Calculated properties

Formula  Space group  Theory  Remark  Formation energy referenced to the I41/a phases of MgAu₂Se₄ and MgAu₂S₄ [meV/atom]
triclinic Mg₂Au₄Se₃S₅  P1  LDA  doubtful: it includes the strain energy of another functional's geometry  4.684